First-principles data

amorphous SiO2 with 4.1 OH/nm², reaction [C4H11O2Si]* + Mo(CO)6 → [C4H11O2Si]Mo(CO)5* + CO at a full inhibitor layer of butyltrihydroxysilane (bound by Si(nBu)(OH)3 + H* → SiC4H11O2* + H2O; 2.8 per nm²), less one molecule per cell,, 1.45 nm² cell, gas at 10 Pa by transition-state theory on rev-vdW-DF2//r²SCAN+rVV10 (remark: not checked against measurements; one patch of a glass that a learned potential made; the slab has a lower form; with estimated vibrations) => activation energy for reaction out of the adsorbed state from the Arrhenius equation at 250 °C 1.36 eV, decadic logarithm of the rate coefficient in s⁻¹ for reaction out of the adsorbed state at 250 °C -0.5, log kb (base 10, backward reaction, s⁻¹) at 250 °C 8.0, log10 of the probability of reaction per gas-surface collision at 250 °C -11.6
amorphous Si3N4 with 4.3 NH2 and 4.3 NH per nm², reaction N-H* + TaCl5 → N-TaCl4* + HCl, 1.16 nm² cell, gas at 10 Pa by transition-state theory on r²SCAN+rVV10 (remark: this method missed its lab check on sticking probabilities; includes a surface proton's move; its edge-sharing tetrahedra may be unusually reactive; one patch of a glass that a learned potential made; the slab has a lower form) => activation energy for reaction out of the adsorbed state from the Arrhenius equation at 250 °C 0.88 eV, log₁₀ of the Arrhenius prefactor for the surface reaction starting from the adsorbed state, in s⁻¹, at 250 °C 12.8, decadic logarithm of the rate coefficient in s⁻¹ for reaction out of the adsorbed state at 250 °C 4.3
bare (110) face of tungsten, reaction Mo(CO)6 → Mo(CO)5* + CO* at a full inhibitor layer of (dimethylamino)trimethylsilane (bound by SiMe3(NMe2) → SiC5H14N* + ½ H2; 2.0 per nm²), 1.48 nm² cell, gas at 10 Pa by transition-state theory on rev-vdW-DF2//r²SCAN+rVV10 (remark: not checked against measurements; from a constrained structure, not a true saddle; the inhibitors move aside, over an unknown barrier; the rate leaves out the wait in a deeper state, so may be far too fast; the top may be a constrained point on the way into the layer; with estimated vibrations) => activation energy for reaction out of the adsorbed state from the Arrhenius equation at 250 °C 0.13 eV, decadic logarithm of the rate coefficient in s⁻¹ for reaction out of the adsorbed state at 250 °C 9.2, log kb (base 10, backward reaction, s⁻¹) at 250 °C -21.4, log10 of the probability of reaction per gas-surface collision at 250 °C -4.7
amorphous HfO2 with 6.7 OH/nm², reaction O-H* + Hf(NMe2)4 → O-Hf(NMe2)3* + HNMe2 (Hf(NMe2)4 = tetrakis(dimethylamido)hafnium) at a full inhibitor layer of chlorotrimethylsilane (bound by SiMe3Cl + H* → SiC3H9* + HCl; 2.5 per nm²), 1.19 nm² cell, gas at 10 Pa by transition-state theory on r²SCAN+rVV10 (remark: not checked against measurements; a surface atom is drawn up, over an unknown barrier; from a constrained structure, not a true saddle; one patch of a glass that a learned potential made; the true top may be higher; with estimated vibrations) => activation energy for reaction out of the adsorbed state from the Arrhenius equation at 250 °C 1.65 eV, log₁₀ of the Arrhenius prefactor for the surface reaction starting from the adsorbed state, in s⁻¹, at 250 °C 9.9, decadic logarithm of the rate coefficient in s⁻¹ for reaction out of the adsorbed state at 250 °C -6.0, log kb (base 10, backward reaction, s⁻¹) at 250 °C 3.9, log10 of the probability of reaction per gas-surface collision at 250 °C -17.5